At the r²SCAN+rVV10 level, Al$_{2}$GaN$_{3}$ in Cm, No. 8 shows a net spin moment of 0.00 μ_B/atom.